Simulation summary

Sr2In2Ga in C2/m was studied in r²SCAN, where its single-crystal elastic constant C11 equals 66.0 GPa, its single-crystal elastic constant C12 equals 24.0 GPa, its single-crystal elastic constant C13 equals 14.7 GPa, its single-crystal elastic constant C22 equals 62.4 GPa, its single-crystal elastic constant C23 equals 29.5 GPa and its single-crystal elastic constant C33 equals 67.2 GPa. Within r²SCAN, La3Cu2Zn4 in C2/m is found to have a single-crystal elastic constant C46 of -1.2 GPa.